DFT results

crystal; system; theory; remark; sum of the infrared intensities of their stretching vibrations before the step, for light polarized along the surface normal [km/mol]
Ge(100)-(2×1) surface made up of H–Ge–Ge–OH dimers with all OH groups on one side of the row; those unreacted Ge-H bonds that were held in place (4 per cell) around the step O-H* + SiMe3(NMe2) → O-SiMe3* + HNMe2, lateral cell size 1.3 nm²; finite-field PBEsol; "not checked against measurements; each bond is taken as a local mode"; 76